Computed values

When amorphous Al55Y26Sr19 oxide is calculated with r²SCAN with HSE06's shift (remark: a learned potential made the glass), the calculated Tauc gap is 5.52 eV and the refractive index at 633 nm is 1.762.

When amorphous Si52Al48 oxide is calculated with r²SCAN with HSE06's shift (remark: a learned potential made the glass), the calculated Tauc gap is 6.23 eV and the refractive index at 633 nm is 1.548.

When amorphous Se₀.₃₅Si₀.₂₉As₀.₂₇Ge₀.₀₉ is calculated with r²SCAN with HSE06's shift (remark: a learned potential made the glass; this method failed a lab check: Tauc gap, between like materials), the calculated Tauc gap is 1.47 eV.

We ran r²SCAN with HSE06's shift on amorphous Se₀.₄₇Sb₀.₄Ge₀.₁₃ (remark: a learned potential made the glass; this method failed a lab check: Tauc gap, between like materials) and found that its calculated Tauc gap is 0.791 eV.

When amorphous As₀.₅Se₀.₃₄Ge₀.₁₆ is calculated with r²SCAN with HSE06's shift (remark: a learned potential made the glass; this method failed a lab check: Tauc gap, between like materials), the calculated Tauc gap is 1.17 eV.

We ran r²SCAN with HSE06's shift on amorphous Ta₀.₅₃Ti₀.₁₉Nb₀.₁₇Zr₀.₁₁Ox (remark: a learned potential made the glass) and found that its calculated Tauc gap is 4.36 eV and its refractive index at 633 nm is 2.186.

We ran r²SCAN with HSE06's shift on amorphous hafnium aluminum scandium oxynitride (Hf₀.₇₂Al₀.₂₂Sc₀.₀₆O₁.₆₉₇N₀.₁₀₈) (remark: a learned potential made the glass) and found that its calculated Tauc gap is 4.68 eV and its refractive index at 633 nm is 2.071.

We ran r²SCAN with HSE06's shift on amorphous aluminum hafnium oxynitride (Al₀.₇₇Hf₀.₂₃O₁.₁₃₅N₀.₃₂) (remark: a learned potential made the glass) and found that its calculated Tauc gap is 4.47 eV and its refractive index at 633 nm is 1.896.

We ran r²SCAN with HSE06's shift on amorphous hafnium silicon oxynitride (Hf₀.₇₅Si₀.₂₅O₀.₈N₀.₈) (remark: a learned potential made the glass) and found that its calculated Tauc gap is 3.55 eV and its refractive index at 633 nm is 2.305.

When amorphous Zr70La22Bi8 oxide is calculated with r²SCAN with HSE06's shift (remark: a learned potential made the glass), the calculated Tauc gap is 4.53 eV and the refractive index at 633 nm is 2.189.

We ran r²SCAN with HSE06's shift on amorphous Si88Y12 oxynitride with 55% N (remark: a learned potential made the glass) and found that its calculated Tauc gap is 4.92 eV and its refractive index at 633 nm is 1.868.

We ran r²SCAN with HSE06's shift on amorphous Zr₀.₈Al₀.₂Ox (remark: a learned potential made the glass) and found that its calculated Tauc gap is 5.18 eV and its refractive index at 633 nm is 2.118.